PBEsol predicts that neutral V(Co) (12-fold site) in Co2Al5 (P6_3/mmc) (28-atom cell, Al-rich) has a formation energy of 0.7 eV.

LDA gives a neutral Mo vacancy in MoB2 (P63/mmc) (48-atom cell, B-rich) (remark: doubtful: it includes the strain energy of another functional's geometry) a formation energy of 2.3 eV.

PET-MAD-S 1.6 (machine-learned potential) gives neutral V(Ge) (site 7 of 7) in ordered Ge0.875Sn0.125 (P3m1) (32-atom cell, Ge-rich) a formation energy of 2.5 eV.

PBEsol gives a neutral Ti vacancy in ZrTi3N4 (Pm-3m) (32-atom cell, from the pure elements) a formation energy of 3.6 eV.

PW91 predicts that neutral H(i) in Hf5CN4 (I4/m) (30-atom cell, from the pure elements) (remark: doubtful: it includes the strain energy of another functional's geometry) has a formation energy of 1.5 eV.

rev-vdW-DF2 predicts that a neutral Sn-on-Pb antisite in PbSnO2 (P4mm) (32-atom cell, from the pure elements) has a formation energy of -0.4 eV.

SevenNet-0 (machine-learned potential) gives neutral V(Cd) (site 2 of 2) in MgCd2Zn3O6 (P3m1) (36-atom cell, from the pure elements) a formation energy of 4.3 eV.

PBE predicts that neutral V(O) in HfOS (hafnium oxysulfide) (P2_13) (24-atom cell, from the pure elements) (remark: doubtful: it includes the strain energy of another functional's geometry) has a formation energy of 5.9 eV.

TPSS predicts that neutral V(Sn) (next to 1 Ge and 3 Sn) in ordered Sn0.5Ge0.25Si0.25 (P3m1) (32-atom cell, from the pure elements) (remark: doubtful: it includes the strain energy of another functional's geometry) has a formation energy of 0.4 eV.

PBE predicts that neutral W(Mo) (next to 6 S) in W2Mo2S7Se (Pm) (24-atom cell, from the pure elements) (remark: doubtful: it includes the strain energy of another functional's geometry) has a formation energy of 0.1 eV.

SevenNet-l3i5 (machine-learned potential) gives a neutral Sc vacancy (site 1 of 3) in Sc6GaAlC2 (P4/mmm) (30-atom cell, from the pure elements) a formation energy of 3.5 eV.

PBEsol predicts that neutral Ti(Sb) in Ti3W3Sb2 (R32) (32-atom cell, from the pure elements) has a formation energy of 0.7 eV.

PBE gives a neutral Sn vacancy (site 6 of 6) in Sn6Ge3Si5 (P1) (28-atom cell, from the pure elements) a formation energy of 0.9 eV.

rev-vdW-DF2 predicts that neutral Mo(W) in NbW2MoSe8 (P-6m2) (36-atom cell, from the pure elements) has a formation energy of -0.4 eV.

optB86b-vdW gives neutral Mo(Ta) in TaMoS4 (P-6m2) (24-atom cell, from the pure elements) (remark: doubtful: it includes the strain energy of another functional's geometry) a formation energy of 0.4 eV.

PBE+D3(BJ) predicts that a neutral Se vacancy in 1T-TiSe2 (P-3m1) (27-atom cell, Se-rich) has a formation energy of 2.4 eV.

PET-OMAD-S (machine-learned potential) gives a neutral N vacancy in TiN (I4/mmm) (under +3% of biaxial strain in the (001) plane, 32-atom cell, Ti-rich) a formation energy of -1.1 eV.

LDA gives neutral V(Si) (next to 1 Ge and 3 Si) in ordered Si0.5Ge0.375Sn0.125 (P3m1) (32-atom cell, from the pure elements) a formation energy of 0.9 eV.

optB86b-vdW gives neutral V(Au) in Au2Bi (Fd-3m) (24-atom cell, Bi-rich) (remark: doubtful: it includes the strain energy of another functional's geometry) a formation energy of 0.9 eV.

rev-vdW-DF2 predicts that neutral V(Pt) in fluorite-type platinum dialuminide (48-atom cell, Al-rich) (remark: doubtful: it includes the strain energy of another functional's geometry) has a formation energy of 0.7 eV.

PBEsol gives neutral V(Mg) in ordered Mg0.5Cd0.5S (P3m1) (36-atom cell, from the pure elements) (remark: doubtful: it includes the strain energy of another functional's geometry) a formation energy of 6.0 eV.

MACE-MPA-0 (machine-learned potential) predicts that a neutral Sb vacancy in Cu4SbAs (P4mm) (24-atom cell, from the pure elements) has a formation energy of 1.3 eV.

PET-OMAD-S (machine-learned potential) predicts that neutral Cu(i) in half-Heusler ScPdSb (24-atom cell, from the pure elements) has a formation energy of 1.0 eV.

SevenNet-l3i5 (machine-learned potential) gives a neutral K vacancy in KNa2AuO2 (Pnnm) (24-atom cell, from the pure elements) a formation energy of 1.8 eV.